Computed values

amorphous SiO2 surface with OH at an areal density of 4.1 nm⁻², Cl atom (in a molecule with no bond to the surface; bonded to 3 F) of intact adsorbed ClF3, coverage 0.69 per nm² by HSE06 ΔSCF on r²SCAN+rVV10 geometries (remark: not checked against measurements; one small patch, and a learned potential made the glass; the surface is metastable, as it has a lower form; less sure, as electrons probably drifted into a level that the hole pulls down; a charge-transfer final state, so the main line may lie higher) → core-level Cl 2p3/2 binding-energy shift (relative to Cl bonded to 3 F in gaseous ClF3) -1.35 eV